With r2SCAN+rVV10, we obtain for initially bare amorphous HfO2, after replacing 5.0 O per nm² by 2 F each (1.20 nm² cell) (remark: a rebuilt layer, which a real surface needn't reach; from a provisional projection; one patch of a glass that a learned potential made) a mean F-Hf ICOHP (added F bonded to 2 Hf) of -4.10 eV and a mean F-Hf bond order ICOBI (added F bonded to 2 Hf) of 0.42.